We ran PBEsol on Pb6Te5I2 (#1) and found that its ρ is 7.53 g/cm³.
We ran r2SCAN on layered lithium chromium oxide and found that its ρ is 4.36 g/cm³ and its cohesive energy of the solid is 5.12 eV per atom.
When Mo6Ni6C (Fd-3m) is calculated with r2SCAN, the ρ is 9.84 g/cm³, the ΔE vs. competing phases is -3 meV/atom, the cohesive energy of the solid is 5.41 eV per atom and the D(EF) is 0.97 per eV per atom.
When GaIrW (#216) is calculated with PBE, the ρ is 14.10 g/cm³, the ΔE vs. competing phases is 149 meV/atom, the cohesive energy of the solid is 6.30 eV per atom and the D(EF) is 0.04 per eV per atom.
As measured, SrRuO3 (orthorhombic, Pnma) has a density of 6.484 g/cm³. We ran r2SCAN on SrRuO3 (SRO) (#74) and found that its ρ is 6.48 g/cm³, its ΔE vs. competing phases is -16 meV/atom, its cohesive energy of the solid is 5.37 eV per atom and its D(EF) is 0.22 per eV per atom.
When A15 IrTi3 is calculated with PBE, the ρ is 8.84 g/cm³, the ΔE vs. competing phases is -36 meV/atom, the cohesive energy of the solid is 6.37 eV per atom and the D(EF) is 1.53 per eV per atom.
We ran r2SCAN on MnCuCs2Cl6 (#12) and found that its ρ is 3.53 g/cm³ and its cohesive energy of the solid is 3.31 eV per atom.
We ran r2SCAN+U on Co2Rb5O7 (#42) and found that its ρ is 3.54 g/cm³ and its ΔE vs. competing phases is 81 meV/atom.
We ran r2SCAN+rVV10 on CeOF2 (#194) and found that its ρ is 6.77 g/cm³ and its cohesive energy of the solid is 6.17 eV per atom.
We ran r2SCAN on OsLiK2O6 (#44) and found that its ρ is 4.70 g/cm³, its ΔE vs. competing phases is 86 meV/atom and its cohesive energy of the solid is 4.28 eV per atom.
When LuLiOF2 (#57) is calculated with PBEsol, the ρ is 6.83 g/cm³.
We ran r2SCAN on TaLi4O4F (#12) and found that its ρ is 5.32 g/cm³ and its cohesive energy of the solid is 5.40 eV per atom.
When ZnAuY2 (#123) (no spin) is calculated with r2SCAN, the ρ is 8.02 g/cm³, the cohesive energy of the solid is 3.94 eV per atom and the D(EF) is 0.58 per eV per atom.
In the lab, CeVO4 (wakefieldite, zircon type, I41/amd) shows a density of 4.8 g/cm³ (calculated from X-ray cell, natural mineral with small Pb content). We ran r2SCAN on CeVO4 (cerium vanadate) (#88) and found that its ρ is 5.39 g/cm³, its ΔE vs. competing phases is 19 meV/atom and its cohesive energy of the solid is 6.56 eV per atom.
We ran r2SCAN on LaMgZn2 (Fm-3m) and found that its ρ is 5.54 g/cm³, its ΔE vs. competing phases is -19 meV/atom, its cohesive energy of the solid is 2.49 eV per atom and its D(EF) is 0.39 per eV per atom.
When TaHf2LaN5 (#63) is calculated with PBE, the ρ is 10.67 g/cm³, the ΔE vs. competing phases is -1 meV/atom, the cohesive energy of the solid is 7.21 eV per atom and the D(EF) is 0.09 per eV per atom.